HSE06 predicts that InSbS2 (#160) ((0001) in-plane biaxial strain of +1.5%) has an electron effective mass m* of 0.67 m_0.
r²SCAN predicts that a sheet of InGaSSe has an electron effective mass m* of 0.31 m_0.
PBEsol gives strontium platinum hydride (SrPtH4) (#71) an electron effective mass m* of 0.26 m_0.
PBEsol predicts that scandium gallium aluminum phosphide (Sc3Ga2Al3P8) (#35) has an electron effective mass m* of 0.35 m_0.
HSE06+D3(BJ) gives C6H5FN2 (P-1) (at 4.5 GPa) (remark: doubtful) an electron effective mass m* of 3.55 m_0.
PBEsol gives potassium gold phosphide (KAu2P) (#122) ((001)-plane biaxial strain: +1.5%, cell clamped out of plane) (remark: doubtful) an electron effective mass m* of 0.11 m_0.
GLLB-SC gives lithium bismuth antimonide (Li9BiSb2) (#71) ((001)-plane biaxial strain: +1.5%, cell clamped out of plane) (remark: doubtful) an electron effective mass m* of 0.35 m_0.
HSE06 predicts that vacancy-ordered double perovskite Rb2SeBr6 ([111] axis strained uniaxially by -1.2%) (remark: doubtful) has an electron effective mass m* of 0.41 m_0.
r2SCAN+D3(BJ) gives N (#2) (at 1 GPa) an electron effective mass m* of 1.12 m_0.
SOGGA11 gives AgSeO2F (#11) an electron effective mass m* of 0.81 m_0.
PBEsol predicts that yttrium indium aluminum nitride (YIn5AlN7) (#160) has an electron effective mass m* of 0.12 m_0.
r²SCAN predicts that lithium lutetium nickel germanide (LiLuNiGe) (#216) (keeping the LiLuNiSi lattice) has an electron effective mass m* of 0.54 m_0.
MGGAC predicts that Pb2GeCl6 (#12) (keeping the Pb2GeBr6 lattice) has an electron effective mass m* of 0.82 m_0.
TASK gives B4SbAsP2 (#6) an electron effective mass m* of 0.29 m_0.
AK13 predicts that r-BN (strained +1.5% in shear between [1-100] and [11-20]) has an electron effective mass m* of 0.64 m_0.
PBEsol predicts that CdCu2SiSSe3 (#8) has an electron effective mass m* of 0.09 m_0.
MS2 gives lead hafnium selenide (PbHfSe3) (#221) (remark: doubtful: the gap is so narrow that the bands may be inverted) an electron effective mass m* of 0.20 m_0.
r²SCAN predicts that cesium titanium oxide (Cs4TiO4) (#12) (remark: doubtful) has an electron effective mass m* of 2.11 m_0.
r2SCAN+D3(BJ) gives C8H14O4 (#1) ((010) in-plane biaxial strain of -0.5%) (remark: doubtful) an electron effective mass m* of 6.71 m_0.
TASK gives ordered Mg0.5Zn0.5S (#26) ([010] axis strained uniaxially by -2.4%) an electron effective mass m* of 0.30 m_0.
optB88-vdW predicts that ordered Cs2PdTe1.5Se0.5 (#12) (Cm ordering, 0% unlike pairs) has an electron effective mass m* of 0.62 m_0.
r2SCAN+D3(BJ) predicts that C10H12N2Se4 (#2) has an electron effective mass m* of 1.82 m_0.
LDA predicts that C14H12Cl6Si2 (#2) (at 1 GPa) has an electron effective mass m* of 1.90 m_0.
r2SCAN+rVV10 predicts that C10H4N2S2 (#14) has an electron effective mass m* of 2.38 m_0.